At the level of a mean-field microkinetic model on RPBE//rev-vdW-DF2 (worse than guessing on published processes), thermal ALD of Ir on Ir(111) from Ir(hfac)(CO)2, then (CH3)3CNH2 (doses: 10 Pa for 2 s then 100 Pa for 10 s, with 5 s purges, hfac: hexafluoroacetylacetonate) (remark: this model missed its lab check; the model has no sink for the precursor's carbon, so any that stays limits growth; no growth of Ir; that may be false, as this functional puts deposition too far uphill) shows a net Ir growth per cycle (100 °C) of 0.00 atoms/nm².